{"formula": "titanium-doped tetragonal-phase Hf0.5Zr0.5O2 (P42/nmc), doping level 6.25% of cation sites", "case": "+2% biaxial strain relative to the polar phase's (111) plane, lowest-energy orientation for this phase, one Hf15Zr15Ti2O64 SQS cell", "xc": "r²SCAN+rVV10", "remark": "the tetragonal cell is distorted, and is tetragonal only on average", "mean Bader charge on Ti atoms [e]": 2.35, "mean Bader charge on Hf atoms [e]": 2.73, "mean Bader charge on Zr atoms [e]": 2.70, "mean Bader charge on O atoms [e]": -1.35}
{"formula": "titanium-doped HfO2, orthorhombic, space group Pbcn (No. 60), 6.25% cation-site doping", "case": "-1% biaxial strain relative to the polar phase's (001) plane, lowest-energy orientation for this phase, one Hf30Ti2O64 SQS cell", "xc": "r²SCAN+rVV10", "mean Bader charge on Ti atoms [e]": 2.38, "mean Bader charge on Hf atoms [e]": 2.74, "mean Bader charge on O atoms [e]": -1.36}